First-principles data

With PET-OMat-S (machine-learned potential), we obtain for Zr2Co3Al (P63/mmc) an elastic stiffness constant C44 of 40.96 GPa, a Poisson's ratio (Voigt–Reuss–Hill average) of 0.307, a polycrystalline longitudinal sound velocity of 5.856 km s⁻¹, a shear sound speed (polycrystalline) of 3.089 km s⁻¹ and an elastic-constant Debye temperature TD of 422.9 K.

With DFT-LDA, we obtain for Ba2PtPd(010) surface (P21/m) (6.9 Å thick layer) (remark: doubtful: it includes the strain energy of another functional's geometry) a surface energy γ of 0.75 J/m^2.

With r2SCAN meta-GGA, we obtain for Sr4CaB3PN5 (Pm) (intermediate pair configuration) a density of states within about 0.4 eV of the Fermi energy of 0.034 states/eV per atom.

With r2SCAN meta-GGA, we obtain for Sc3IrRh2Sn3(10-10) surface (P-62m) (12.8 Å thick layer) a work function φ of 4.06 eV.